Crystal & Space group & System & Method & Remark & Result & expt. \\
\hline
La11Rh4In9 & Cmmm & - & GGA-PBEsol & - & average volume per atom 26 A^3/atom & - \\
Ba2Pb(AsO4)2 & R-3m, no. 166 & - & GGA-PBEsol & - & average volume per atom 15 A^3/atom & - \\
NaZr2N3O12 & R-3c, no. 167 & spin polarisation off & HSE06 hybrid DFT & - & E_f -1.1 eV/atom & - \\
Nb5In2 & C2/m & - & r2SCAN meta-GGA & - & particle elongation (Gibbs–Wulff construction) 1.01; ECS flatness 1.04; Wulff area fraction of the main facet family 32 %; area-averaged γ of the equilibrium crystal shape (ECS) 1.90 J/m^2; energy of formation of a 5 nm nanocrystal 0.255 eV/atom; sphericity of the Wulff shape 0.94 & - \\
(110)-oriented Rb8Na16Sb8Se31S surface & Cm, no. 8 & - & r2SCAN meta-GGA & may be polar & surface formation energy 0.3 J/m^2 & - \\
(110)-oriented In2SiSe surface & I-42d, no. 122 & - & r2SCAN+rVV10 & - & ionization potential (IP) 5.2 eV & - \\
Ru16AuSi15 & Fm-3m, no. 225 & - & r2SCAN meta-GGA & - & bulk modulus 275 GPa & - \\
Ni2Bi3 & R-3c, no. 167 & - & r2SCAN meta-GGA & - & computed Eg 0.0 eV & - \\
YPd & Cmcm & (010) surface & RPBE & - & DFT-RPBE adsorption energy E_ads of H -0.418 eV; DFT-RPBE CO adsorption energy -0.99 eV; ΔE_H* − ΔE_CO* from RPBE 0.58 eV & - \\
Pt3Ge4 & R-3m, no. 166 & - & r2SCAN meta-GGA & - & density 11.77 g/cm3; energy relative to the most stable decomposition products 54 meV per atom; cohesive energy (E_coh) 5.02 eV/atom; total DOS at the Fermi energy 0.29 per eV per atom & - \\
cubic strontium stannate & - & - & HSE06 hybrid DFT & - & computed Eg 3.1 eV & SrSnO3 (orthorhombic perovskite, Pnma): band gap 4.27 eV (indirect) \\
Ba2NbVO6 & I4/mmm & - & r2SCAN meta-GGA & - & average volume per atom 13 A^3/atom & - \\
MgHgCd2Se4 & I-42m & - & HSE06 hybrid DFT & - & computed minimum vertical gap between the valence and conduction bands 1.55 eV; density 5.59 g/cm3; energy relative to the most stable decomposition products 6 meV per atom & - \\
Sc16Co24NiIr7 & C2/m & - & r2SCAN meta-GGA & - & shear modulus 59 GPa; Young's modulus (Y) 156 GPa & - \\
FeCo3Ga4 & P4/mmm, no. 123 & - & r2SCAN meta-GGA & - & average volume per atom 12 A^3/atom & - \\
K3La(PO4)2 & P2_1/m, no. 11 & - & a learned potential, on slabs that it relaxed and DFT didn't & - & ⟨γ⟩_Wulff (MLIP-relaxed slabs, not DFT-relaxed) 0.61 J/m^2; Wulff area fraction of the main facet family from slabs relaxed with a machine-learning potential but not with DFT 33 %; equilibrium crystal shape (ECS) flatness (slabs relaxed by ML potential, not DFT) 1.6; equilibrium crystal shape (ECS) elongation from MLFF-relaxed slabs without DFT relaxation 1.08; sphericity Ψ of the Wulff construction from slabs optimized with a machine-learned interatomic potential and not with DFT 0.849 & - \\